Calculated properties

We ran LAK on r2SCAN geometries on an O atom (neighbours In at 2.11 Å (which has 5 O), In at 2.23 Å (5 O), In at 2.25 Å (6 O), In at 2.30 Å (6 O); 3.38 Å from the defect) at an O vacancy holding one H (charge +1; as H on metal; the missing O was bonded to 4 In; nearest metals In at 2.2 Å, In at 2.3 Å, In at 2.3 Å, In at 2.4 Å and In at 3.6 Å) in amorphous indium gallium oxide with an atomic In:Ga ratio of 3:1 (remark: such values missed their lab check; a learned potential made the glass) and found that its ¹⁷O quadrupolar coupling constant C_Q is -2.05 MHz and its quadrupole asymmetry parameter η is 0.61.
We ran r2SCAN+rVV10 on the band of the Si-O stretch of O bonded to Ga and Si (mixed with the Ga-O stretch of O bonded to Ga and Si; one mode per cell) at the reacting site after the step O-H* + SiMe3(NMe2) → O-SiMe3* + HNMe2 on amorphous InGaZnO4 with 6.9 OH/nm² (cell area 1.2 nm²) (remark: one small patch, and a learned potential made the glass; the product may have lower forms) and found that its mean length of the bonds involved in the stretch is 1.633 Å, its bond-parallel Cartesian force constant k_∥ between the two bonded atoms is 25.5 eV/Å² and its weight of the assigned motion in the band is 71 %.
We ran HISS on interstitial H close to the a-SiO2/(-201)-oriented β-Ga2O3 interface (5.2 Å into the β-Ga2O3 from interface 2, bonded to 1 O at charge +1, bonded to 2 Ga at charge -1) (remark: one site in one model; the H stays a proton, with its electrons on the stack's own atoms; the same calculation in HSE06 missed its lab check) and found that its effective U for charge state 0 is -1.79 eV.
When Ni4W in I4/m (single-crystalline, (100) top surface, in-plane current with I ⟂ [001], specularity parameter p = 0 at all surfaces) is calculated with r2SCAN + a Boltzmann size-effect model (remark: not checked against measurements; its bulk resistivity comes from a calculation that missed its lab check), the electrical resistivity at T = 295 K for a square cross-section interconnect line with 5 nm width is 63.1 μΩ·cm, the electrical resistivity at T = 295 K for a square cross-section interconnect line with 10 nm width is 47.6 μΩ·cm and the electrical resistivity at T = 295 K for a square cross-section interconnect line with 20 nm width is 39.8 μΩ·cm.
We ran LAK on r2SCAN geometries on a Ga atom (bonded to 5 O; to 6 O without the defect; 2.01 Å from the defect) at an O vacancy (charge +2; the missing O was bonded to 2 In and 1 Ga; nearest metals Ga at 2.0 Å, In at 2.1 Å, In at 2.5 Å, In at 3.0 Å and In at 3.2 Å) in amorphous indium gallium oxide with an atomic In:Ga ratio of 1:2 (remark: such values missed their lab check; a learned potential made the glass; the sign means little, as η is near 1) and found that its ⁷¹Ga quadrupole coupling constant (C_Q) is 17.2 MHz.
We ran PBEsol ΔSCF on r2SCAN+rVV10 geometries on an O atom (in C4MoO4; bonded to C) of reacted Mo(CO)6 (split into C4MoO4 (on Ti), C (on Ti), O (on Ti) and CO (on Ti)) on pristine Ti(0001) (adsorbed at an areal density of 0.84/nm²) (remark: not checked against measurements; other products may be lower; a charge-transfer final state, so the main line may lie higher) and found that its O 1s XPS chemical shift (work function of the adsorbate-free surface added) from O bound to C in gas-phase molybdenum hexacarbonyl is -3.28 eV.
When an O atom (bonded to 2 In and 2 Zn; 2.61 Å from the defect) at interstitial H (charge -1; as H on metal; nearest metals Zn at 1.6 Å, Zn at 1.8 Å, Zn at 2.5 Å, In at 2.9 Å and Zn at 3.3 Å) in amorphous indium zinc oxide with an atomic In:Zn ratio of 1:2 is calculated with r2SCAN meta-GGA (remark: such values missed their lab check; a learned potential made the glass; usually not the lowest form at this charge; the sign means little, as η is near 1), the ¹⁷O quadrupolar coupling constant C_Q is 2.57 MHz and the quadrupole asymmetry parameter η is 0.93.
We ran r2SCAN meta-GGA on Ta at the Cu(111)/Ti(0001) coincidence interface (1 solute per 0.66 nm², 4:3 surface unit cell match, twist angle 30°, Ti strain -0.6% and -0.6%) (remark: this method missed its lab check; an idealized interface, with no sites tried inside the Ti; the conductor would break within itself first) and found that its solute-induced change in the work of separation per solute atom in the Rice-Wang model, solute on the Cu side after fracture (negative = embrittling) is 0.39 eV and its ΔW_sep per unit area, solute staying with the Cu slab on separation is 0.09 J/m^2.
When ZnO (P63mc) with As on 6.25% of the Zn sites (2.6×10²¹ cm⁻³) (periodic array of neutral dopants, at the undoped r2SCAN lattice, site symmetry m, no spin-orbit coupling) is calculated with HSE06 on r2SCAN geometries (remark: not checked against measurements), the shift of the lowest split CBM level upon doping is -2.946 eV, the spectral weight (split conduction band edge, lowest level) is 7 %, the dopant-induced shift of the second-lowest CBM sublevel is 0.245 eV and the Bloch spectral weight of the next-to-lowest level of the split CB edge is 79 %.
We ran DFT (PBEsol) on perovskite CaTiO3:La,Sc (4 La_Ca + 4 Sc_Ti per 8 f.u.) (one SQS supercell relaxed to zero stress, P1 symmetry, a_pc ≤ b_pc ≤ c_pc, monodomain, fixed-strain response at T = 0 K) (remark: the same calculation in r2SCAN+rVV10 missed its lab check; the perovskite cell's tilts and polarity may come from its cation order; functionals disagree over twofold along one direction; the cell is polar, so this may be a frozen ferroelectric's response; r2SCAN+rVV10 overestimates undoped CaTiO3's permittivity) and found that its Tr(ε_static)/3 is 56.9, its static dielectric tensor component ε_aa is 60.0, its zero-frequency dielectric constant for E ∥ b is 66.9 and its total (ionic + electronic) dielectric constant in the c direction is 43.7.
We ran r2SCAN meta-GGA on SiC in F-43m (stretched along [100] with all other stress components relaxed to a constant 4 GPa hydrostatic pressure, stress and strain in excess of their hydrostatic values) (remark: not checked against measurements) and found that its ideal tensile strength (first maximum of the true stress) is 105.1 GPa and its critical engineering strain ε_c at peak tensile stress is 35 %.
We ran r2SCAN+rVV10 on Ca-doped polar orthorhombic Hf0.75Zr0.25O2 (Pca2₁) with Ca on 3.12% of cation sites and charge-compensating vacancies on 1.56% of O sites (zero stress, single Hf23Zr8CaO63 SQS, single domain, axis 1 ∥ long axis, axis 3 ∥ P (fluorite reference)) and found that its frozen-ion piezoelectric stress coefficient e33 is 0.59 C/m2, its internal-strain part of the piezoelectric stress constant e33 is -1.95 C/m2 and its clamped-ion elastic constant C33 is 436 GPa.
We ran r2SCAN ΔSCF on r2SCAN+rVV10 geometries on a surface Co atom (bonded to H and 9 Co, and to Si of the adsorbate; 0.1 Å above the adsorbate-free surface's top heavy atom) beside the adsorbed product of the step SiH2Cl* → SiH2* + Cl* (earlier: SiH2Cl2 dissociates at its bond to Cl) on bare Co(0001) (coverage 1.19 per nm²) (remark: its lab check passed, but had no case like this; its calibration, in a metal, may not carry over; the product may have lower forms; about the mean of a spin-split line) and found that its Co 2p3/2 BE (vs. E_F, one-point calibration to experiment) is 778.40 eV.
We ran rev-vdW-DF2 on the surface step Si2H6* + Br* → SiH3SiH2* + HBr* on the Si-terminated TaSi2(10-12) surface carrying 7.9 preadsorbed Br per nm² (surface cell area 1.53 nm²) (remark: this method missed its lab check on clean surfaces' barriers; the layer has a lower arrangement that the search missed; the barrier may be too high, as the path starts above the reactants' lowest state; the surface itself rearranges; the layer rearranges into a higher form than its reference, and a lower one may exist; may include a further rebuilding of the surface; the clean surface was searched harder than the layer; it binds differently on the clean surface) and found that its coverage-induced shift of the transition-state energy from its clean-surface value, both relative to the gas phase is 2.85 eV.
We ran DFT (PBEsol) on Ge segregated at the Σ5 (310)[001] symmetric tilt grain boundary in fcc Rh (solute coverage of one atom per 0.91 nm²) (remark: the same calculation in r2SCAN missed its lab check) and found that its ΔE_seg for the most stable segregation site, bulk Rh substitutional reference (negative = attractive) is -0.67 eV.
We ran ωB97X-D3(BJ) on the gas-phase addition WO2Cl2 + SiCl(CH3)3 → WO(Si(CH3)3(O))Cl3 and found that its ΔS_r(T = 298 K, P = 1 bar) is -172.3 J/(mol K) and its zero-point energy difference (products minus reactants) is 4.4 kJ mol⁻¹.